Calculated properties

formula, space group, system, functional, result
Al₄Ge (aluminum germanide), I4/m, -, MACE-MPA-0 (machine-learned potential), Hill-averaged shear modulus GH 21.37 GPa; E_Hill 58.42 GPa; second-order elastic constant C11 100.3 GPa; second-order elastic constant C12 62.28 GPa; second-order elastic constant C13 62.37 GPa; second-order elastic constant C33 86.81 GPa
K2NiF4-type C2S, -, +2% isotropic strain within the (100) plane, r²SCAN+D4, static k value 16.4